compound  system  functional  remark  result
bare amorphous Al2O3  reaction Ru(PhEt)(Et-chd) → Ru(PhEt)* + Et-chd (Ru(PhEt)(Et-chd) = (1-ethyl-1,4-cyclohexadiene)(ethylbenzene)ruthenium), 1.11 nm² cell, gas at 10 Pa  transition-state theory on HSE06-D3(BJ)//r²SCAN+rVV10  r2SCAN+rVV10 missed its lab check on sticking probabilities; a higher saddle may lie on the way; a lower path may exist; crowded by its periodic images; includes a rearrangement of the surface; one patch of a glass that a learned potential made; the saddle may be that of another motion  log10 of the net rate per site in s⁻¹, ignoring competing reactions (150 °C) -5.3; log10 of the net rate per site in s⁻¹, ignoring competing reactions (250 °C) -1.3; log10 of the net rate per site in s⁻¹, ignoring competing reactions (350 °C) 1.1; log10 of the net rate per site in s⁻¹, ignoring competing reactions (450 °C) 1.3
amorphous SiO2 with 4.1 OH per 100 Å² of surface  reaction O-[C3H9Si]* + AlH3(NMe3) → O-AlH2(NMe3)* + [C3H9Si]H (AlH3(NMe3) = trihydrido(trimethylamine)aluminium) at a full inhibitor layer of (dimethylamino)trimethylsilane (bound by SiMe3(NMe2) + H* → SiC3H9* + C2H7N; 2.8 per nm²), less one molecule per cell,, 10 Pa gas pressure, 1.45 nm² cell  transition-state theory on rev-vdW-DF2//r²SCAN+rVV10  not checked against measurements; from a constrained structure, not a true saddle; one patch of a glass that a learned potential made; the slab has a lower form; with estimated vibrations  log10 of the net rate per site in s⁻¹, ignoring competing reactions (150 °C) -7.7; log10 of the net rate per site in s⁻¹, ignoring competing reactions (250 °C) -6.4; log10 of the net rate per site in s⁻¹, ignoring competing reactions (350 °C) -5.5
bare Co(0001)  reaction Ru(acac)2(CO)2 → Ru(acac)2(CO)* + CO* (Ru(acac)2(CO)2 = bis(acetylacetonato)dicarbonylruthenium), 1.47 nm² cell, gas at 10 Pa  transition-state theory on optB88-vdW//r²SCAN+rVV10  r2SCAN+rVV10 missed its lab check on sticking probabilities; crowded by its periodic images; the adsorbed molecule has a nearly broken bond; with estimated vibrations  log10 of the net rate per site in s⁻¹, ignoring competing reactions (150 °C) 4.1; log10 of the net rate per site in s⁻¹, ignoring competing reactions (250 °C) 4.1; log10 of the net rate per site in s⁻¹, ignoring competing reactions (350 °C) 4.0; log10 of the net rate per site in s⁻¹, ignoring competing reactions (450 °C) 3.6
bare W(110)  reaction Ru(EtCp)2 → C14H17Ru* + H* (by C-H scission; Ru(EtCp)2 = bis(ethylcyclopentadienyl)ruthenium) at a full inhibitor layer of butanethiol (bound by BuSH → C4H9S* + ½ H2; 6.1 per nm²), 1.48 nm² cell, gas at 10 Pa  transition-state theory on rev-vdW-DF2//r²SCAN+rVV10  not checked against measurements; from a constrained structure, not a true saddle; the final products' energy is unknown; with estimated vibrations  log10 of the net rate per site in s⁻¹, ignoring competing reactions (150 °C) -67.8; log10 of the net rate per site in s⁻¹, ignoring competing reactions (250 °C) -55.2; log10 of the net rate per site in s⁻¹, ignoring competing reactions (350 °C) -46.6
amorphous HfO2 with a surface F density of 6.7 nm⁻²  reaction [C4H9S]* + Ru(tmm)(CO)3 → [C4H9S]Ru(tmm)(CO)2* + CO (Ru(tmm)(CO)3 = tricarbonyl(trimethylenemethane)ruthenium) at a full inhibitor layer of butanethiol (bound by BuSH + F* → C4H9S* + HF; 4.2 per nm²), 10 Pa gas pressure, 1.19 nm² cell  transition-state theory on HSE06-D3(BJ)//r²SCAN+rVV10  not checked against measurements; an unconfirmed saddle; one patch of a glass that a learned potential made; the slab has a lower form; with estimated vibrations  log10 of the net rate per site in s⁻¹, ignoring competing reactions (150 °C) -21.4; log10 of the net rate per site in s⁻¹, ignoring competing reactions (250 °C) -17.5; log10 of the net rate per site in s⁻¹, ignoring competing reactions (350 °C) -14.8
H/4H-SiC(0001) (one H on every first-layer Si)  reaction Si-H* + Ru(dmbd)(CO)3 → Si-Ru(CO)3(dmbd·H)* (Ru(dmbd)(CO)3 = tricarbonyl(2,3-dimethylbutadiene)ruthenium), 10 Pa gas pressure, 0.98 nm² cell  transition-state theory on rev-vdW-DF2//r²SCAN+rVV10  this method missed its lab check on sticking probabilities; on the hexagonally stacked one of this polytype's two terraces; the product can fall back, so it assumes a further step that takes 1 s; with estimated vibrations  log10 of the net rate per site in s⁻¹, ignoring competing reactions (150 °C) -28.9; log10 of the net rate per site in s⁻¹, ignoring competing reactions (250 °C) -25.9; log10 of the net rate per site in s⁻¹, ignoring competing reactions (350 °C) -23.8; log10 of the net rate per site in s⁻¹, ignoring competing reactions (450 °C) -22.3
bare TiN(100) slab  reaction MoO2Cl2 → MoO2Cl* + Cl* at a full inhibitor layer of p-toluidine (bound by toluidine → C7H8N* + ½ H2; 5.6 per nm²), 10 Pa gas pressure, 1.78 nm² cell  transition-state theory on optB88-vdW//r²SCAN+rVV10  not checked against measurements; from a constrained structure, not a true saddle; the final products' energy is unknown; the inhibitors move aside, over an unknown barrier; with estimated vibrations  log10 of the net rate per site in s⁻¹, ignoring competing reactions (250 °C) -37.4; log10 of the net rate per site in s⁻¹, ignoring competing reactions (400 °C) -29.5; log10 of the net rate per site in s⁻¹, ignoring competing reactions (550 °C) -24.5
Ru(0001), with a quarter layer of O in hcp hollows (2×2)  reaction HfCl4 → HfCl3* + Cl* at a full inhibitor layer of butanethiol (bound by BuSH → C4H9S* + ½ H2; 5.7 per nm²), less one molecule per cell,, 1.76 nm² cell, gas at 10 Pa  transition-state theory on optB88-vdW//r²SCAN+rVV10  not checked against measurements; from a constrained structure, not a true saddle; the inhibitors move aside, over an unknown barrier; the product can fall back, so it assumes a further step that takes 1 s; the reference layer relaxed to a lower form; the top may be a constrained point on the way into the layer; with estimated vibrations  log10 of the net rate per site in s⁻¹, ignoring competing reactions (150 °C) -9.2; log10 of the net rate per site in s⁻¹, ignoring competing reactions (250 °C) -10.0; log10 of the net rate per site in s⁻¹, ignoring competing reactions (350 °C) -10.5
bare Cu(111)  reaction [C9H16N2]* + Ru(tmm)(CO)3 → [C9H16N2]Ru(tmm)(CO)2* + CO (Ru(tmm)(CO)3 = tricarbonyl(trimethylenemethane)ruthenium) at a full inhibitor layer of 1,3-diisopropylimidazol-2-ylidene (bound by IiPr → IiPr*; 1.3 per nm²), 1.48 nm² cell, gas at 10 Pa  transition-state theory on optB88-vdW//r²SCAN+rVV10  not checked against measurements; from a constrained structure, not a true saddle; the final products' energy is unknown; with estimated vibrations  log10 of the net rate per site in s⁻¹, ignoring competing reactions (150 °C) -39.0; log10 of the net rate per site in s⁻¹, ignoring competing reactions (250 °C) -31.8; log10 of the net rate per site in s⁻¹, ignoring competing reactions (350 °C) -26.8
Cu2O(100) with 5.6 bridging OH/nm² (model of native copper oxide)  reaction Si(nPr)(OMe)3 → Si(nPr)(OMe)2* + OMe* (with one of the surface's OH pulled off it and onto the Si in the product's settled form, so that the unit has no bond to the surface; Si(nPr)(OMe)3 = trimethoxy(propyl)silane), 10 Pa gas pressure, 1.43 nm² cell  transition-state theory on r²SCAN+rVV10  this method missed its lab check on sticking probabilities; a lower path may exist; a product has no bond to the surface, and might desorb; the product can fall back, so it assumes a further step that takes 1 s; with estimated vibrations  log10 of the net rate per site in s⁻¹, ignoring competing reactions (150 °C) -4.4; log10 of the net rate per site in s⁻¹, ignoring competing reactions (250 °C) -6.0; log10 of the net rate per site in s⁻¹, ignoring competing reactions (350 °C) -7.9; log10 of the net rate per site in s⁻¹, ignoring competing reactions (450 °C) -9.2
bare (111) face of iridium  reaction Hf(NMe2)4 → C8H23HfN4* + H* (by C-H scission; Hf(NMe2)4 = tetrakis(dimethylamido)hafnium) at a full inhibitor layer of aniline (bound by aniline → aniline*; 1.3 per nm²), less one molecule per cell,, 10 Pa gas pressure, 1.59 nm² cell  transition-state theory on rev-vdW-DF2//r²SCAN+rVV10  not checked against measurements; assumes that the H is carried off; with estimated vibrations  log10 of the net rate per site in s⁻¹, ignoring competing reactions (150 °C) 4.1; log10 of the net rate per site in s⁻¹, ignoring competing reactions (250 °C) 4.1; log10 of the net rate per site in s⁻¹, ignoring competing reactions (350 °C) 4.0
(2×1)-O/Mo(110) with 1/2 ML of O at 3-fold sites  reaction MoO2Cl2 → MoO2Cl* + Cl* at a full inhibitor layer of (dimethylamino)trimethylsilane (bound by SiMe3(NMe2) → SiC3H9* + C2H6N*; 1.1 per nm²), 10 Pa gas pressure, 1.82 nm² cell  transition-state theory on optB88-vdW//r²SCAN+rVV10  not checked against measurements; from a constrained structure, not a true saddle; the inhibitors move aside, over an unknown barrier; the product can fall back, so it assumes a further step that takes 1 s; with estimated vibrations  log10 of the net rate per site in s⁻¹, ignoring competing reactions (250 °C) -0.4; log10 of the net rate per site in s⁻¹, ignoring competing reactions (400 °C) -0.5; log10 of the net rate per site in s⁻¹, ignoring competing reactions (550 °C) -1.5
wurtzite CoO(0001) with 5.7 bridging OH per nm² (a model of cobalt's native oxide)  reaction Ru(tmm)(CO)3 → C7H5O3Ru* + H* (by C-H scission, and then H2O leaves to the gas; Ru(tmm)(CO)3 = tricarbonyl(trimethylenemethane)ruthenium) at a full inhibitor layer of butylphosphonic acid (bound by BuPO3H2 → PC4H10O3* + H*; 2.8 per nm²), less one molecule per cell,, 1.40 nm² cell, gas at 10 Pa  transition-state theory on optB88-vdW//r²SCAN+rVV10  not checked against measurements; from a constrained structure, not a true saddle; the highest top is that of the by-product's leaving; the true top may be higher; this method nearly closes the oxide's gap; with estimated vibrations  log10 of the net rate per site in s⁻¹, ignoring competing reactions (150 °C) -10.5; log10 of the net rate per site in s⁻¹, ignoring competing reactions (250 °C) -8.6; log10 of the net rate per site in s⁻¹, ignoring competing reactions (350 °C) -7.3
bare NiSi(010), in the setting Pnma, whose b is the shortest axis  reaction RuCp2 → Ru(C5H5)* + C5H5* (RuCp2 = bis(cyclopentadienyl)ruthenium), 1.13 nm² cell, gas at 10 Pa  transition-state theory on optB88-vdW//r²SCAN+rVV10  r2SCAN+rVV10 missed its lab check on sticking probabilities; a higher saddle may lie on the way; a structure isn't fully relaxed; crowded by its periodic images; the adsorbed molecule has a nearly broken bond; the path was followed in a higher electronic state; the slab has a lower form  log10 of the net rate per site in s⁻¹, ignoring competing reactions (150 °C) -3.5; log10 of the net rate per site in s⁻¹, ignoring competing reactions (250 °C) -0.5; log10 of the net rate per site in s⁻¹, ignoring competing reactions (350 °C) 1.6; log10 of the net rate per site in s⁻¹, ignoring competing reactions (450 °C) 2.8
CoSi2(111) (bare, Si-Co-Si termination)  reaction C4H9S* → C4H8 + SH* at a full inhibitor layer of butanethiol (bound by BuSH → C4H9S* + H*; 3.6 per nm²), in-plane cell area 1.10 nm²  transition-state theory on optB88-vdW//r²SCAN+rVV10  r2SCAN+rVV10 missed its lab check on layers' densities and losses; a higher saddle may lie on the way; a structure isn't fully relaxed; the loss may only thin the layer  log10 of the net rate per site in s⁻¹, ignoring competing reactions (150 °C) -7.0; log10 of the net rate per site in s⁻¹, ignoring competing reactions (250 °C) -2.8; log10 of the net rate per site in s⁻¹, ignoring competing reactions (350 °C) -0.1; log10 of the net rate per site in s⁻¹, ignoring competing reactions (450 °C) 1.8
bare (111) face of rhodium  reaction Ru(EtCp)2 → Ru(EtCp)* + EtCp* (Ru(EtCp)2 = bis(ethylcyclopentadienyl)ruthenium) at a full inhibitor layer of aniline (bound by aniline → C6H6N* + ½ H2; 3.0 per nm²), 10 Pa gas pressure, 0.99 nm² cell  transition-state theory on optB88-vdW//r²SCAN+rVV10  not checked against measurements; a product has no bond to the surface, and might desorb; an unconfirmed saddle; crowded by its periodic images; its electronic state is in doubt; r2SCAN+rVV10's magnetism here may be an artefact; the inhibitors move aside, over an unknown barrier; the product can fall back, so it assumes a further step that takes 1 s; with estimated vibrations  log10 of the net rate per site in s⁻¹, ignoring competing reactions (150 °C) -32.4; log10 of the net rate per site in s⁻¹, ignoring competing reactions (250 °C) -25.7; log10 of the net rate per site in s⁻¹, ignoring competing reactions (350 °C) -23.6
AlN(0001), with NH2 on three in four of the top Al atoms and NH3 on the rest, carrying the product of N-H* + RuCp2 → N-Ru(C5H5)* + CpH  reaction Ru(C5H5)* + H2 → RuH* + CpH, 1.00 nm² cell, gas at 10 Pa  transition-state theory on HSE06-D3(BJ)//r²SCAN+rVV10  not checked against measurements; a structure isn't fully relaxed; an approximate top, which may be no true saddle; the polar slab has an unscreened field; the product can fall back, so it assumes a further step that takes 1 s; the reference surface relaxed to a lower form; the saddle covers only part of the step  log10 of the net rate per site in s⁻¹, ignoring competing reactions (150 °C) -23.9; log10 of the net rate per site in s⁻¹, ignoring competing reactions (250 °C) -21.3; log10 of the net rate per site in s⁻¹, ignoring competing reactions (350 °C) -17.3; log10 of the net rate per site in s⁻¹, ignoring competing reactions (450 °C) -14.0
Si(100) (2×1) reconstructed surface with every dimer atom capped by one H  reaction Ru(acac)2(CO)2 → Ru(acac)(CO)2* + acac* (opening one of the surface's Si-Si bonds; Ru(acac)2(CO)2 = bis(acetylacetonato)dicarbonylruthenium), 10 Pa gas pressure, 2.36 nm² cell  transition-state theory on r²SCAN+rVV10  this method missed its lab check on sticking probabilities; a higher saddle may lie on the way; a lower path may exist; other bonds change too; the product can fall back, so it assumes a further step that takes 1 s; the saddle may be that of another motion; with estimated vibrations  log10 of the net rate per site in s⁻¹, ignoring competing reactions (150 °C) -20.6; log10 of the net rate per site in s⁻¹, ignoring competing reactions (250 °C) -19.5; log10 of the net rate per site in s⁻¹, ignoring competing reactions (350 °C) -18.8; log10 of the net rate per site in s⁻¹, ignoring competing reactions (450 °C) -18.2
clean C54-TiSi2(001)  reaction Hf(NMe2)4 → C8H23HfN4* + H* (by C-H scission; Hf(NMe2)4 = tetrakis(dimethylamido)hafnium) at a full inhibitor layer of butylphosphonic acid (bound by BuPO3H2 → PC4H10O3* + H*; 3.8 per nm²), less one molecule per cell,, 10 Pa gas pressure, 1.57 nm² cell  transition-state theory on rev-vdW-DF2//r²SCAN+rVV10  not checked against measurements; assumes that the H is carried off; the slab has a lower form; with estimated vibrations  log10 of the net rate per site in s⁻¹, ignoring competing reactions (150 °C) -11.5; log10 of the net rate per site in s⁻¹, ignoring competing reactions (250 °C) -10.7; log10 of the net rate per site in s⁻¹, ignoring competing reactions (350 °C) -10.1
Si0.5Ge0.5(100) carrying OH on the Si and H on the Ge of each dimer, alternately on either side of the row  reaction O-[C3H9Si]* + MoCl5 → O-MoCl4* + [C3H9Si]Cl at a full inhibitor layer of (dimethylamino)trimethylsilane (bound by SiMe3(NMe2) + H* → SiC3H9* + C2H7N; 3.3 per nm²), 10 Pa gas pressure, 1.22 nm² cell  transition-state theory on HSE06-D3(BJ)//r²SCAN+rVV10  not checked against measurements; a higher saddle may lie on the way; an electron may have moved between the precursor and the surface; from a constrained structure, not a true saddle; its electronic state is in doubt; one random arrangement of the alloy; with estimated vibrations  log10 of the net rate per site in s⁻¹, ignoring competing reactions (250 °C) -29.9; log10 of the net rate per site in s⁻¹, ignoring competing reactions (400 °C) -23.3; log10 of the net rate per site in s⁻¹, ignoring competing reactions (550 °C) -19.0
a-Si3N4 slab terminated by NH2 (4.3 nm⁻²) and NH (4.3 nm⁻²)  reaction [C6H5O]* + MoCl5 → Cl* + [C6H5O]MoCl4 at a full inhibitor layer of phenol (bound by phenol → C6H5O* + H*; 1.7 per nm²), 10 Pa gas pressure, 1.16 nm² cell  transition-state theory on optB88-vdW//r²SCAN+rVV10  not checked against measurements; from a constrained structure, not a true saddle; its edge-sharing tetrahedra may be unusually reactive; one patch of a glass that a learned potential made; the slab has a lower form; with estimated vibrations  log10 of the net rate per site in s⁻¹, ignoring competing reactions (250 °C) -6.3; log10 of the net rate per site in s⁻¹, ignoring competing reactions (400 °C) -4.5; log10 of the net rate per site in s⁻¹, ignoring competing reactions (550 °C) -4.0
bare (110) face of tantalum  reaction RuO4 → Ru* + O* + O* + O* + O* (in which further bonds part too), 10 Pa gas pressure, 1.23 nm² cell  transition-state theory on r²SCAN+rVV10  this method missed its lab check on sticking probabilities; a higher saddle may lie on the way; a lower, reacted state exists; a structure isn't fully relaxed; other bonds change too  log10 of the net rate per site in s⁻¹, ignoring competing reactions (150 °C) 4.3; log10 of the net rate per site in s⁻¹, ignoring competing reactions (250 °C) 4.3; log10 of the net rate per site in s⁻¹, ignoring competing reactions (350 °C) 4.2; log10 of the net rate per site in s⁻¹, ignoring competing reactions (450 °C) 4.2
a-MoO3 with 4.1 OH/nm² (Mo native oxide model)  reaction O-H* + MoO2Cl2 → O-MoO2Cl* + HCl at a full inhibitor layer of ethanol (bound by EtOH + OH* → C2H5O* + H2O; 3.4 per nm²), less one molecule per cell,, 10 Pa gas pressure, 1.46 nm² cell  transition-state theory on r²SCAN+rVV10  not checked against measurements; a structure isn't fully relaxed; from a constrained structure, not a true saddle; one patch of a glass that a learned potential made; with estimated vibrations  log10 of the net rate per site in s⁻¹, ignoring competing reactions (250 °C) -0.1; log10 of the net rate per site in s⁻¹, ignoring competing reactions (400 °C) -0.3; log10 of the net rate per site in s⁻¹, ignoring competing reactions (550 °C) -0.4